Calculated properties

We ran r2SCAN + Boltzmann transport with a constant relaxation time on 1T-TiTe2 (P-3m1) (r2SCAN structure) (remark: this method missed its lab check on Hall coefficients for a constant mean free path; without dispersion, so weakly bound layers or chains may lie too far apart; the lattice has imaginary phonons at 295 K in one or more functionals; the mean Hall coefficient's sign depends on the scattering that is assumed; so anisotropic that a polycrystal's value can lie far from the mean) and found that its normal Hall coefficient at 295 K (low field along a, negative for n-type conduction) is -22.7 ×10⁻¹⁰ m³/C, its weak-field ordinary Hall constant at 295 K for a c-axis field (positive if hole-like) is 22.4 ×10⁻¹⁰ m³/C and its ordinary Hall coefficient R0 in the weak-field limit at 295 K, averaged over directions (negative for electron-like carriers) is -7.69 ×10⁻¹⁰ m³/C.

When one N atom on free-standing graphene with a six-atom hole (one ring) whose 6 rim atoms are replaced by N is calculated with RPBE-D3(0) on r2SCAN+rVV10 geometries (remark: barely checked against measurements), the binding energy at the most stable site (relative to the free atom, positive if bound) is 2.08 eV, the energy relative to ½ N2 (at its deepest site) is 2.95 eV and the energy relative to an adatom on the pristine sheet (at its deepest site) is -1.43 eV.

We ran r2SCAN on an O atom (bonded to 1 In and 2 Zn at 1.89 to 2.13 Å) in amorphous indium gallium zinc oxide with an atomic ratio of In:Ga:Zn = 4:2:3 (defect-free, quenched sample 3) (remark: such values missed their lab check; a learned potential made the glass) and found that its ¹⁷O quadrupolar coupling constant C_Q is 5.48 MHz and its quadrupolar asymmetry is 0.40.

We ran CCSD(T)//PBE0-D3(BJ) on the gas-phase reaction Ti(MeCp)H3 → Ti(MeCp)H2 + H (remark: not checked against measurements) and found that its bond dissociation enthalpy at 298 K is 248.3 kJ mol⁻¹.

We ran HSE06 on r2SCAN geometries on an H atom (nearest O at 1.005 and 2.96 Å; its O has Ga at 1.89 Å (which has 4 O), Ga at 2.05 Å (5 O)) at interstitial H (charge 0; as a hydroxyl; nearest metals Ga at 2.1 Å, Ga at 2.4 Å, Ga at 2.6 Å, Ga at 2.9 Å and Ga at 3.4 Å) in glassy Ga2O3 (remark: a learned potential made the glass; this form is never the stable one in HSE06) and found that its l = 0 component of the spin population in the atom's PAW augmentation sphere is 0.000 electrons.

We ran rev-vdW-DF2//r2SCAN+rVV10 on the reaction [C5H7O2]* + Mo(PhEt)2 → [C5H7O2]Mo(PhEt)* + PhEt (Mo(PhEt)2 = bis(ethylbenzene)molybdenum) at a full inhibitor layer of acetylacetone (enol) (bound by Hacac → C5H7O2* + ½ H2; 3.4 per nm²), less one molecule per cell, on TiN(100) (clean surface) (1.78 nm² cell) (remark: not checked against measurements) and found that its ΔE_rxn (separated reactants → adsorbed products) is 0.37 eV and its ΔE_rxn (separated reactants → separated products) is 0.77 eV.

When V_O with 2 added F near the a-HfO2/a-In3GaZn2O8 interface (2.9 Å into the amorphous In3GaZn2O8 from interface 1) is calculated with HSE06 (remark: one site in one model; shallow levels aren't counted), the most stable charge state over the full EF range of the a-In3GaZn2O8 bandgap is 0.00 e.

When a Ga atom (bonded to 5 O; 3.96 Å from the defect) at interstitial H (charge -1; as H on metal; nearest metals Ga at 1.8 Å, Zn at 1.9 Å, In at 2.0 Å, Ga at 3.3 Å and Zn at 3.7 Å) in amorphous indium gallium zinc oxide with an atomic ratio of In:Ga:Zn = 2:2:1 is calculated with r2SCAN (remark: not checked against measurements; a learned potential made the glass; usually not the lowest form at this charge; without the cell's charged background, about 0.2 eV higher per unit of positive charge; with the core hole its sign may differ), the initial-state Ga 1s binding energy relative to the average for gallium in the defect-free film is -0.05 eV and the defect-induced initial-state shift in the Ga 1s binding energy of the same atom is 0.03 eV.

We ran PBE0-D3(BJ) on gaseous YCp3(C2H4) and found that its shortest Y-C bond length (center to ligand) is 2.669 Å, its longest Y–C distance from central atom to ligand is 3.176 Å, its IAO charge on the central Y is 1.20 e and its q(Y) of the central atom from Bader analysis is 1.94 e.

We ran r2SCAN on an O vacancy holding one H in amorphous In-Ga oxide (In:Ga = 1:5) (charge 0, with H bonded to Ga at 1.66 Å, Ga at 1.99 Å, and 2.37 Å from the nearest O) (remark: a learned potential made the glass) and found that its H Bader charge is -0.51 e.

We ran r2SCAN on an added carbon atom in amorphous Ta4N5 (in one cell, at the most stable site, with nearby atoms Ta 2.10, Ta 2.15, Ta 2.19, Ta 2.22, Ta 2.26 Å away) (remark: a learned potential made the glass) and found that its C vib. freq. (lowest of 3, fixed host) is 531 cm⁻¹, its frequency of the second-lowest of the three carbon vibrational modes with the host held fixed is 599 cm⁻¹ and its carbon vibrational wavenumber in the fixed host (highest of three modes) is 759 cm⁻¹.

We ran LAK + Boltzmann transport with a constant relaxation time on Hg3 Li1 (P6_3/mmc) (r2SCAN structure) (remark: the same calculation in r2SCAN missed its lab check on Hall coefficients for a constant mean free path) and found that its normal Hall coefficient at 295 K (low field along a, negative for n-type conduction) is -2.05 ×10⁻¹⁰ m³/C, its weak-field ordinary Hall constant at 295 K for a c-axis field (positive if hole-like) is -2.41 ×10⁻¹⁰ m³/C and its ordinary Hall coefficient R0 in the weak-field limit at 295 K, averaged over directions (negative for electron-like carriers) is -2.17 ×10⁻¹⁰ m³/C.